Computed values

When BeO(10-10) deposited on BaAl2O4(0001) is calculated with r2SCAN+rVV10 with HSE06 band edges, the VBO (BeO − BaAl2O4) is 0.00125 eV and the CBO (BeO − BaAl2O4) is 3.96 eV.